DFT results

Calculations on fluorinated MgO(111), with 13.1 bridging F per nm², after adsorbing 8.7 HF per nm² (0.92 nm² cell) with r²SCAN+rVV10 (remark: a rebuilt layer, which a real surface needn't reach; from a provisional projection) yield an average ICOHP per intact O–Mg backbond prior to modification, for raised surface O coordinated to 1 added H of -1.30 eV and an average ICOHP of the intact O–Mg back bonds after modification for a lifted surface O atom bonded to 1 added H of -1.71 eV.